When Al6N5Sb (R3, rhombohedral) is calculated with r2SCAN0, the calculated electronic band gap is 3.29 eV.
When the titanium vanadium carbide Ti2V2C3 (R3m, rhombohedral) (biaxially strained by -1% in the (0001) plane) is calculated with MN15-L, the calculated electronic band gap is 0.00 eV.